First-principles data

orthorhombic TmAgZn (Pnma, No. 62) / r²SCAN (remark: 4f moments left out) / net moment: 0.00 μB/atom
cubic RaCaH3 (Pm-3m, No. 221) / r²SCAN / volume: 18.5 Å³/atom
tetragonal LiMg2Hg2 (P4/mbm, No. 127) / r²SCAN / density: 7.13 g/cm³ / energy above competing phases: 54 meV/atom / cohesive energy: 1.42 eV/atom / states at Fermi level: 0.30 per eV per atom
orthorhombic Na2InPb (Pmmm, No. 47) / r²SCAN+rVV10 / width of the clear window above the lowest plasmon: 0.00 eV / width of the hyperbolic range of photon energy: 0.52 eV / chroma C*: 8 / lightness L*: 87 / redness a*: -1 / yellowness b*: -8
orthorhombic Hf2GeO6 (Imm2, No. 44) / r²SCAN / volume: 11.2 Å³/atom
Na6MgCH4Cl8 (F-43m) / r²SCAN / net moment: 0.00 μB/atom
tetragonal Na2BaSbH (P4/mmm, No. 123) / HSE / calculated band gap: 0.36 eV
rhombohedral KZrO2 (R-3m, No. 166) / r²SCAN / energy of formation: -2.62 eV/atom
rock-salt SrO (Fm-3m) / r²SCAN with independent particles and HSE06's gap, where absorption reaches 1 per μm (remark: by direct transitions alone, 0.10 eV above the indirect gap) / photon energy at which absorption reaches 1 per μm: 4.89 eV
monoclinic Th2Zr3Si4 (P21/c, No. 14) / r²SCAN / shear modulus: 76 GPa / Young's modulus: 188 GPa
Mg2TiIr5B2 (P4/mbm) / a learned potential, at 300 K with vibrations, on a structure that the potential relaxed and DFT didn't / volume at 300 K with vibrations by a learned potential: 13.14 Å³ per atom
trigonal BaSb2O6 (P-31m, No. 162) / r²SCAN / mean electron mass: 0.45 m_e
triclinic Pb2HgBr6 (P-1, No. 2) / r²SCAN with spin-orbit coupling / spin splitting at the valence edge in r2SCAN: 0.000 meV / Rashba coefficient of the valence edge in r2SCAN: 0.00 eV Å / spin splitting at the conduction edge in r2SCAN: 0.000 meV / Rashba coefficient of the conduction edge in r2SCAN: 0.00 eV Å / valley splitting of the valence edge in r2SCAN: 0.000 meV
tetragonal MgGa2S4 (I-4, No. 82) / r²SCAN / density: 3.12 g/cm³ / energy above competing phases: 6 meV/atom / cohesive energy: 3.82 eV/atom
tetragonal CuGaGeSiAs4 (I-4, No. 82) / HSE / calculated least direct gap: 1.11 eV
trigonal Ba6CdSn3Nb2O18 (P-3m1, No. 164) / HSE / calculated band gap: 3.91 eV
cubic La12Sn4C3 (Im-3m, No. 229) / r²SCAN / largest atomic moment: 0.04 μB / magnetisation: 0.03 T / size of the spin polarisation at Fermi level: 2 %
trigonal Li2PoF6 (P-31m, No. 162) / r²SCAN / electronic permittivity: 2.55 / lowest optical vibration at Γ: 84 cm⁻¹ / highest vibration at Γ, with the longitudinal shift: 559 cm⁻¹ / mean frequency of the polar vibrations: 207 cm⁻¹
tetragonal Zr5FeSn2 (I4/mcm, No. 140) / r²SCAN+rVV10 / energy of formation: -0.45 eV/atom
monoclinic Li6NiCo2O6F3 (C2/m, No. 12) / r²SCAN+U (remark: the magnetic order is undecided) / net moment: 0.06 μB/atom
CaSiH6 (R-3m), temperature: 600, doping: 21 / r²SCAN's bands with HSE06's correction to the gap (with spin-orbit coupling) / calculated band gap with spin-orbit coupling, negative for an overlap: 2.63 eV
orthorhombic LiAl7Si2N10 (Pca21, No. 29) / r²SCAN / calculated least direct gap: 4.45 eV
YPt2 (Fd-3m) / phonons alone in PBEsol, at 300 K / mean free path of electrons at 300 K: 3.4 nm
monoclinic RbI3 (C2/m, No. 12) / rev-vdW-DF2 / volume: 45.0 Å³/atom